Calculated properties

BiCsNa₂ (P3̄m1, no. 164) by GGA-PBEsol => E_form -0.39 eV/atom
Ag₂Au₅Cu (100) surface (I4/mmm, no. 139), 8.0 Å film by HSE => computed band-gap energy 0.00 eV